## Re-for-Ti substitution in amorphous TiSi, mean over sites
RPBE on r²SCAN geometries results
remark: not checked against measurements; a learned potential made the glass; sites were chosen for an easy hop of the host's atom
vacancy exchange barrier with a neighboring Ti vacancy: 1.19 eV

## Hf-for-Ti substitution in amorphous Ti35Al15N50, mean over sites
PBEsol on r²SCAN geometries results
remark: not checked against measurements; a learned potential made the glass; some hops don't start from their lowest state; sites were chosen for an easy hop of the host's atom
vacancy exchange barrier with a neighboring Ti vacancy: 0.67 eV